First-principles data

formula; symmetry; method; ΔH_f [eV per atom]
F6 K2 Th1; Immm; DFT (r2SCAN); -3.88
La4CuAl3; P4/mmm; DFT (r2SCAN); -0.30
Ag2 Pd1 Zn4; P2/m; DFT (r2SCAN); -0.13
Ag6 Ca12 Sn1; Im-3; DFT (r2SCAN); -0.28
Am1 Eu1 O6 V1 Zr1; Cm; r2SCAN+U; -3.30
Ag1 Ba1 Ga6; P4/mmm; DFT (r2SCAN); -0.32
Ga7 Mg2 Zn2; C2/m; DFT (r2SCAN); 0.03
Cs1 F7 Gd2; Cmmm; DFT (r2SCAN); -4.11